When the (001) surface of YNi2Zn (space group Pmma) (6.5 Å film) is calculated with DFT-PBEsol, the electronic density of states near the Fermi level (within about 0.2 eV) is 0.618 states/eV per atom. When a ScHfAg$_{4}$(101) slab (space group P4/mmm) (13.0-Å-thick slab) is calculated with DFT-HSE06, the electronic density of states near the Fermi level (within about 0.2 eV) is 0.575 states/eV per atom. When a Pt$_{3}$Cu$_{2}$In(010) slab (space group Cmmm) (6.0-Å-thick slab) is calculated with DFT-HSE06, the electronic density of states near the Fermi level (within about 0.2 eV) is 0.385 states/eV per atom. We ran DFT-PBEsol on an AuCu$_{2}$Zn(100) slab (space group I$\bar{4}$m2) (5.6-Å-thick slab) and found that its electronic density of states near the Fermi level (within about 0.2 eV) is 0.328 states/eV per atom. We ran r2SCAN+D4 on an AuAl(001) slab (space group P4/nmm) (5.3-Å-thick slab) (remark: doubtful) and found that its electronic density of states near the Fermi level (within about 0.2 eV) is 0.281 states/eV per atom. When BaPd2GeAs (space group I4/mmm) is calculated with DFT-r2SCAN (remark: doubtful), the electronic density of states near the Fermi level (within about 0.2 eV) is 0.352 states/eV per atom. When Pt3Ni7 (space group Pmm2) is calculated with DFT-HSE06, the electronic density of states near the Fermi level (within about 0.2 eV) is 0.328 states/eV per atom, the spin polarisation near the Fermi level is -23.86 % and the largest atomic spin magnetic moment is 1.270 μ_B. We ran mBEEF on a Ti$_{4}$MnRh$_{3}$(110) slab (space group P4/mmm) (10.5-Å-thick slab) and found that its electronic density of states near the Fermi level (within about 0.2 eV) is 0.798 states/eV per atom. We ran BEEF-vdW on a LaAu$_{2}$Zn$_{2}$(100) slab (space group I4/mmm) (8.2-Å-thick slab) and found that its electronic density of states near the Fermi level (within about 0.2 eV) is 0.627 states/eV per atom. When a MgZn2-type GdOs$_{2}$(10$\bar{1}$0) slab (9.1-Å-thick slab) is calculated with DFT-PBEsol, the electronic density of states near the Fermi level (within about 0.2 eV) is 1.296 states/eV per atom, the spin polarisation near the Fermi level is 3.11 % and the largest atomic spin magnetic moment is 7.033 μ_B. When a 2D form of ZrTiSe$_{2}$Te$_{2}$ (space group Pm) (1 ML) is calculated with DFT-r2SCAN (remark: doubtful), the electronic density of states near the Fermi level (within about 0.2 eV) is 0.203 states/eV per atom. We ran DFT (LDA) on Y$_{3}$GeTe$_{2}$ (space group P$\bar{3}$m1) and found that its electronic density of states near the Fermi level (within about 0.2 eV) is 0.339 states/eV per atom. We ran DFT-PBEsol on a NiFe$_{2}$Se$_{4}$(001) slab (space group C2/m) (10.4-Å-thick slab) and found that its electronic density of states near the Fermi level (within about 0.2 eV) is 0.918 states/eV per atom, its spin polarisation near the Fermi level is -19.79 % and its largest atomic spin magnetic moment is 2.099 μ_B. We ran DFT-HSE06 on ScAgZnAl (space group F$\bar{4}$3m) and found that its electronic density of states near the Fermi level (within about 0.2 eV) is 0.245 states/eV per atom and its average band velocity magnitude at E$_{F}$ is 9.838 10⁵ m/s. When the (11-20) surface of SrCa2Mg2Ga2 (space group R-3m) (7.3 Å film) is calculated with BEEF-vdW, the electronic density of states near the Fermi level (within about 0.2 eV) is 0.943 states/eV per atom. When USn$_{3}$ (space group Pm$\bar{3}$m) is calculated with DFT-PBEsol (remark: not the ground state), the electronic density of states near the Fermi level (within about 0.2 eV) is 1.912 states/eV per atom and the average band velocity magnitude at E$_{F}$ is 1.888 10⁵ m/s. When a PtNi$_{2}$Cu$_{3}$(010) slab (space group Cm) (3.9-Å-thick slab) is calculated with DFT-PBEsol, the electronic density of states near the Fermi level (within about 0.2 eV) is 0.975 states/eV per atom and the largest atomic spin magnetic moment is 0.740 μ_B. We ran DFT (LDA) on a GaB$_{2}$As$_{2}$Sb(100) slab (space group Imm2) (5.3-Å-thick slab) and found that its electronic density of states near the Fermi level (within about 0.2 eV) is 0.148 states/eV per atom. When ScZrZn$_{2}$ (space group P4/mmm) is calculated with HSEsol+SOC, the electronic density of states near the Fermi level (within about 0.2 eV) is 0.561 states/eV per atom and the average band velocity magnitude at E$_{F}$ is 3.596 10⁵ m/s. We ran BEEF-vdW on a thin film exposing the (10$\bar{1}$0) face of Mg$_{2}$Eu (thickness ~11 Å, Sr replacing the outermost Eu atoms) and found that its electronic density of states near the Fermi level (within about 0.2 eV) is 0.972 states/eV per atom, its spin polarisation near the Fermi level is 9.97 % and its largest atomic spin magnetic moment is 6.683 μ_B. When an In$_{2}$SbSe(110) slab (space group P4/mmm) (5.9-Å-thick slab) is calculated with DFT (LDA), the electronic density of states near the Fermi level (within about 0.2 eV) is 0.335 states/eV per atom. We ran DFT-HSE06 on a Sc$_{5}$Co$_{4}$Pd(110) slab (space group P4/mmm) (4.3-Å-thick slab) and found that its electronic density of states near the Fermi level (within about 0.2 eV) is 0.613 states/eV per atom. We ran DFT-PBEsol on a thin film exposing the (0001) face of CrPd$_{3}$Cu$_{3}$ (about 11 Å thick, orientation given in the ordered crystal's axes, with manganese in place of the outermost chromium) and found that its electronic density of states near the Fermi level (within about 0.2 eV) is 0.687 states/eV per atom, its spin polarisation near the Fermi level is 39.86 % and its largest atomic spin magnetic moment is 3.979 μ_B. When Mg3Y4Ru2 (space group P2/m) is calculated with DFT-PBEsol, the electronic density of states near the Fermi level (within about 0.2 eV) is 0.834 states/eV per atom, the isotropic shear modulus μ (Hill approximation) is 22.11 GPa, the Hill-averaged Young's modulus is 57.88 GPa, the Voigt-Reuss-Hill Poisson ratio ν$_{VRH}$ is 0.309, the longitudinal sound speed in the polycrystalline material is 4.082 km s⁻¹ and the polycrystalline transverse sound velocity is 2.148 km s⁻¹. When the (110) surface of Mg2RhAu (space group Fm-3m) (4.5 Å film) is calculated with r2SCAN+SOC, the electronic density of states near the Fermi level (within about 0.2 eV) is 0.333 states/eV per atom. We ran DFT-r2SCAN on RhSn (space group P63/mmc) and found that its electronic density of states near the Fermi level (within about 0.2 eV) is 0.360 states/eV per atom and its average band velocity magnitude at E$_{F}$ is 8.290 10⁵ m/s. We ran DFT-r2SCAN on Ta$_{3}$W (space group R$\bar{3}$m) and found that its electronic density of states near the Fermi level (within about 0.2 eV) is 0.996 states/eV per atom and its average band velocity magnitude at E$_{F}$ is 5.932 10⁵ m/s. When Sc$_{3}$BC$_{3}$ (space group P4/mmm) is calculated with r2SCAN+rVV10, the electronic density of states near the Fermi level (within about 0.2 eV) is 0.267 states/eV per atom. We ran vdW-DF-cx on a thin film exposing the (100) face of TaVMo (thickness t ≈ 8 Å (ordered-cell indices)) and found that its electronic density of states near the Fermi level (within about 0.2 eV) is 0.902 states/eV per atom. We ran r2SCAN+SOC on a SrMgPd$_{2}$Ga(100) slab (space group I$\bar{4}$m2) (6.3-Å-thick slab) and found that its electronic density of states near the Fermi level (within about 0.2 eV) is 0.484 states/eV per atom. When the (101) surface of NbSn2 (space group I4/mcm) (10.8 Å film) is calculated with DFT-r2SCAN, the electronic density of states near the Fermi level (within about 0.2 eV) is 0.613 states/eV per atom. When NbRhCoGa (space group F$\bar{4}$3m) is calculated with DFT-r2SCAN, the electronic density of states near the Fermi level (within about 0.2 eV) is 0.141 states/eV per atom, the spin polarisation near the Fermi level is 99.13 % and the largest atomic spin magnetic moment is 1.647 μ_B.